EAM (force field) run on Pt3Ti2Mg [P4/mmm] (remark: doubtful: it relaxed to a cell whose proportions differ from the given one's by over 8%) finished: bulk modulus = 129 GPa
GGA-PBEsol run on MgZnHfO4 [Imma] finished: bulk modulus = 150 GPa
MACE-MPA-0 (machine-learned potential) run on SrLu2Se4 [Fd-3m] finished: bulk modulus = 49 GPa
MACE-MPA-0 (machine-learned potential) run on NbHfK2O6 [Fm-3m] finished: bulk modulus = 144 GPa
HISS+SOC run on Ga2ZnGeO6 [R3] finished: bulk modulus = 238 GPa
PET-OMat-S (machine-learned potential) run on SnNiAgSc [F-43m] finished: bulk modulus = 105 GPa
r²SCAN run on Mn3Cd3S2Se4 [P-3m1] (remark: not the ground state) finished: bulk modulus = 76 GPa
GGA-PBEsol run on Hf2LiGa [Fm-3m] finished: bulk modulus = 105 GPa
MACE-MPA-0 (machine-learned potential) run on Sc3GeO [Pm-3m] finished: bulk modulus = 88 GPa
GGA-PBEsol run on Ga4Ag2YCa [Amm2] finished: bulk modulus = 78 GPa
GGA-PBEsol run on HfZrLiZn [P4mm] finished: bulk modulus = 88 GPa
GGA-PBEsol run on BaTa2O6 [P-31m] finished: bulk modulus = 96 GPa
HSE06 run on SrMgZn2 [R-3m] finished: bulk modulus = 33 GPa
PET-MAD-S 1.6 (machine-learned potential) run on RaPdI6 [R-3m] finished: bulk modulus = 19 GPa
GGA-PBEsol run on LuAcO2Se [C2/m] finished: bulk modulus = 102 GPa
r²SCAN run on RuTa2 [I4/mmm] finished: bulk modulus = 252 GPa